{"compound": "Sn_Ge or Sn_Si substitutional defect at the NiSi0.5Ge0.5(010)/Si0.5Ge0.5(001) interface", "system": "1.62×10¹⁴ per cm²", "method": "r2SCAN meta-GGA", "remark": "an idealized interface; this method failed its lab check", "barrier height for electrons (ΦB,n) [eV]": 0.51, "Schottky barrier height to p-type material, φBp [eV]": 0.09}
{"compound": "Ag3PS4 (100) [Pmn21]/BP (110) [F-43m] interface", "method": "r2SCAN+rVV10 with HSE06 band edges", "band offset VBM(Ag3PS4) − VBM(BP) [eV]": -0.69, "band offset CBM(Ag3PS4) − CBM(BP) [eV]": -0.34}
{"compound": "CuZn (110)/Y2Si2O7 (111) (thortveitite type) interface", "method": "r2SCAN+rVV10", "film–substrate separation [Å]": 2.02}
{"compound": "Ir(111) on LiF(110) (rock salt structure)", "method": "r2SCAN+rVV10 with HSE06 band edges", "n-type Schottky barrier [eV]": 6.91}
{"compound": "Li2CN2 (101) [I4/mmm]/SnO (001) [P4/nmm] interface", "method": "r2SCAN+rVV10 with HSE06 band edges", "band offset VBM(Li2CN2) − VBM(SnO) [eV]": -1.10, "band offset CBM(Li2CN2) − CBM(SnO) [eV]": 3.58}
{"compound": "Au (001)/ThO2 (111) (fluorite type) interface", "method": "r2SCAN+rVV10", "film–substrate separation [Å]": 2.37}
{"compound": "film of HfOs on Al2O3", "method": "r2SCAN with HSE06 band edges", "remark": "a learned potential made the glass; doubtful", "p-type Schottky barrier [eV]": 4.525}
{"compound": "Cmcm ScGe(010) on Pnma LaLuO3(100)", "method": "r2SCAN+rVV10 with HSE06 band edges", "remark": "this method failed a lab check: a barrier's change between two metals on one substrate", "n-type Schottky barrier [eV]": 2.46, "p-type Schottky barrier [eV]": 4.09}